tetragonal Mn₂Ir₂Co₂GaSi (P-4m2), -0.75% biaxial strain in the (001) plane; HSE06; average DOS within approximately ±0.2 eV of the Fermi level: 0.285 states/eV per atom; spin polarization near the Fermi level: -2.68 %; largest single-site spin moment (m_max): 3.879 Bohr magnetons; strain-induced change in total energy: 1.050 meV per atom; average in-plane normal stress (+ tensile, − compressive): -1.703 GPa